Computed values

Si2H6ClF (space group Pc)
functional: r2SCAN+D4
computed band gap: 6.19 eV

PdSi₂S₅ (space group Amm2, #38)
functional: hybrid DFT (HSE06)
computed band gap: 2.37 eV

MgFe₂TiO₆ (space group R3, #146)
functional: r2SCAN+U
computed band gap: 2.53 eV

ScTi₃S₆ (space group Cmc2₁, #36)
functional: DFT (r2SCAN)
computed band gap: 0.08 eV

GaTeI (space group P2₁/c, #14)
functional: DFT (PBE)
computed band gap: 1.85 eV

LaRuRhGa₃ (space group P6̄m2, #187)
functional: DFT (r2SCAN)
computed band gap: 0.00 eV

LuOCl (space group P4/nmm)
functional: hybrid DFT (HSE06)
computed band gap: 6.56 eV

CaThH₆ (space group P4/mmm, #123)
functional: r2SCANh
computed band gap: 0.27 eV

Tl₃HgBr₅ (space group I4/mcm, #140)
functional: hybrid DFT (HSE06)
computed band gap: 2.55 eV

Tl₂Se (space group P31m, #157)
functional: hybrid DFT (HSE06)
computed band gap: 1.22 eV

Sr5Bi2Te2S6 (space group P-3m1)
functional: hybrid DFT (HSE06)
computed band gap: 1.60 eV

Na2YCuSe3 (space group P21/m)
functional: hybrid DFT (HSE06)
computed band gap: 1.76 eV

GeP₂ (space group Pnma, #62), start: r²SCAN
functional: GW (G₀W₀@r2SCAN)
computed band gap: 2.12 eV

BaPt₂O₃ (space group Cmmm, #65)
functional: hybrid DFT (HSE06)
computed band gap: 1.34 eV

KLa3P2S2 (space group R-3m)
functional: hybrid DFT (HSE06)
computed band gap: 1.13 eV

TlInO2Cl2 (space group Pmm2)
functional: r2SCAN+rVV10
computed band gap: 1.71 eV

Cs2Rb4SbP (space group R-3m)
functional: hybrid DFT (HSE06)
computed band gap: 1.55 eV

Cu₂MgS₂ (space group P3̄m1, #164)
functional: DD-r2SCANH with spin-orbit coupling
computed band gap: 2.40 eV

LuWN₃ (space group Pna2₁, #33)
functional: G0W0 with spin-orbit coupling
computed band gap: 2.02 eV

InAlSnCl₆ (space group Pna2₁, #33)
functional: HSEsol
computed band gap: 4.15 eV

MgCO₃ (space group R32, #155)
functional: hybrid DFT (HSE06)
computed band gap: 7.03 eV

NaAlGe₂As₄ (space group I4̄, #82)
functional: hybrid DFT (HSE06)
computed band gap: 0.82 eV

BaRh₄O₈ (space group C2/m, #12)
functional: DFT (r2SCAN)
computed band gap: 0.32 eV

Rh₆Be₂Al₅ (space group R3̄m, #166)
functional: DFT (r2SCAN)
computed band gap: 0.00 eV

Tl₃SbSe₃ (space group R3m, #160)
functional: hybrid DFT (HSE06)
computed band gap: 0.82 eV

LiSrBi (space group P6̄2m, #189)
functional: hybrid DFT (HSE06)
computed band gap: 1.18 eV

Li₂MgBr₄ (space group I4̄2m, #121)
functional: DFT (r2SCAN)
computed band gap: 5.26 eV

Bi₂TeBr (space group R3̄m, #166)
functional: hybrid DFT (HSE06)
computed band gap: 0.00 eV

I₂O₅ (space group Cc, #9)
functional: hybrid DFT (HSE06)
computed band gap: 3.80 eV

BaCuSe2 (space group P4/nmm)
functional: hybrid DFT (HSE06)
computed band gap: 0.00 eV

LiAlSiO₄ (space group I4̄, #82)
functional: hybrid DFT (HSE06)
computed band gap: 7.22 eV

Ti3O4 (space group Fd-3m)
functional: DFT (r2SCAN)
computed band gap: 0.00 eV